1. Ta2NaKO6 (P4/mmm, tetragonal): SevenNet-l3i5+D3(BJ) (machine-learned potential) mean atomic volume 12.7 Å³ per atom
2. rock-salt RbI (Fm-3m, cubic): HSE06 calculated band-gap energy 4.70 eV [experimental value: band gap = 6.37 eV]